Calculated properties

## ilmenite cadmium metastannate
the study of doping limits (r2SCAN, against HSE06's band edges) results
n-type doping limit below the conduction-band bottom: -1.46 eV
p-type doping limit above the valence-band top: 1.79 eV

## Gd3Cu3Sb4 (I-43d)
HSE results
calculated least direct gap: 0.52 eV

## triclinic Ag8Hg3Sn4WSe16(111) slab (P1, No. 1)
r2SCAN+rVV10 results
surface energy: 0.3 J/m²

## tetragonal ZrAg2 (I4/mmm, No. 139)
r²SCAN results
largest atomic moment: 0.37 μB
magnetisation: 0.00 T
size of the spin polarisation at Fermi level: 0.00 %
lead of parallel spins over the best other order: -5.9 meV per magnetic atom

## SmAuSb2 (P4/nmm)
r2SCAN+rVV10 results
share of the equilibrium shape on {001}: 6.1 %

## orthorhombic Ta4Ga2N(101) slab (Pbam, No. 55)
r2SCAN+rVV10 results
work function: 3.9 eV

## cubic Zr2IrZn (Fm-3m, No. 225)
r²SCAN results
bulk modulus: 155 GPa

## hexagonal DyIr3B2 (P6/mmm, No. 191)
r²SCAN results
remark: 4f moments left out
net moment: 0.0 μB per atom

## AlGe (Pbca)
r²SCAN results
calculated least direct gap: 0.95 eV

## tetragonal Zr2SiAsTe2 (P-4m2, No. 115)
optB86b-vdW results
elongation of the equilibrium shape: 1
flatness of the equilibrium shape: 4.67
share of the equilibrium shape on its main form of face: 66 %
mean surface energy of the equilibrium shape: 0.51 J/m²
formation energy of a 5 nm particle: -0.741 eV per atom
sphericity of the equilibrium shape: 0.65

## Nb2B (I4/mcm), (101) surface
r²SCAN results
surface energy: 2.8 J/m²

## hexagonal Zr5CuSn3(11-22) slab (P63/mcm, No. 193)
r²SCAN results
work function: 3.9 eV

## cubic Li2MgSi (P-43m, No. 215)
HSE results
calculated band gap: 0.5 eV

## monoclinic Ba2SiTe4 (P21/m, No. 11)
HSE results
calculated least direct gap: 1.91 eV

## Sr3Ir2O7 (P2/c), (100) surface
r2SCAN+rVV10 results
ionization potential: 2.2 eV

## orthorhombic PbTb2Te4 (Pnma, No. 62)
r2SCAN+rVV10 results
volume: 34 Å³ per atom